Calculated properties

compound; case; functional; first adiabatic ionization energy [eV]
gaseous SiFClBrI; name: bromochlorofluoroiodosilane; r2SCAN-D4//ωB97X-D3(BJ); 9.78